Q: What does r2SCAN meta-GGA give for one extra Pd atom in Ni₃Si in #221 (having taken the site of one Ni, which it pushed off)?
A: The Bader charge of Pd is -0.41 e, the magnetic moment of Pd is 0.01 μB, the relaxation volume is 23.6 Å³, the shortest Pd-Ni distance is 2.54 Å and the shortest Pd-Si distance is 2.55 Å.

Task: estimate the r2SCAN meta-GGA result for a Pd-on-Ti substitution in Ti₂CN in #141 (an ordered alloy).
Answer: Bader charge of Pd 0.42 e, magnetic moment of Pd 0 μB, relaxation volume 3.6 Å³, shortest Pd-C distance 2.03 Å and shortest Pd-N distance 2.35 Å

Q: What does r2SCAN meta-GGA give for vacancy-mediated Pd diffusion in HfC in #225 (on Hf's site, paired with a vacancy of Hf)?
A: The Bader charge of Pd (in the lowest state) is -0.10 e, the magnetic moment of Pd (in the lowest state) is 0 μB, the relaxation volume (in the lowest state) is -5.8 Å³ and the shortest Pd-C distance (in the lowest state) is 2.25 Å.